Calculated properties

compound	system	method	remark	result
the gas-phase silylation Ru(Me-amd)2(CO)2 + SiH4 → Ru(Me-amd)(SiH3)(CO)2 + HMe-amd	HMe-amd: N,N'-dimethylacetamidine, Me-amd: N,N'-dimethylacetamidinate	ωB97X-V	-	distance between the newly bonded Ru and Si atoms in the first product 2.32 Å; Mayer bond order of the new Ru-Si bond in the first product 1.08; Hirshfeld charge of Ru in the first product 0.31 e
the gas-phase silylation Ru(EtCp)(dmpd) + SiH4 → Ru(EtCp)(SiH3) + Hdmpd	Hdmpd: 2,4-dimethyl-1,3-pentadiene, dmpd: 2,4-dimethylpentadienyl	ωB97X-D3(BJ)	-	distance between the newly bonded Ru and Si atoms in the first product 2.24 Å; Mayer bond order of the new Ru-Si bond in the first product 1.09; Hirshfeld charge of Ru in the first product 0.20 e; H–C internuclear separation for the new bond in the second-listed product 1.10 Å; second-product Mayer bond order for the newly created H–C bond 0.96
the gas-phase silylation RuCl4 + Si2H6 → Ru(SiH3)Cl3 + SiH3Cl	-	ωB97X-D3(BJ)	a species has a lower, rearranged form	distance between the newly bonded Ru and Si atoms in the first product 2.36 Å; Mayer bond order of the new Ru-Si bond in the first product 0.94; Hirshfeld charge of Ru in the first product 0.43 e
gas-phase silylation Ru(C2H5)Cp(CO)2 + SiH4 → Ru(SiH3)Cp(CO)2 + C2H6	-	ωB97X-D3(BJ)	-	distance between the newly bonded Ru and Si atoms in the first product 2.36 Å; Mayer bond order of the new Ru-Si bond in the first product 0.90; Hirshfeld charge of Ru in the first product 0.25 e; H–C internuclear separation for the new bond in the second-listed product 1.10 Å; second-product Mayer bond order for the newly created H–C bond 0.98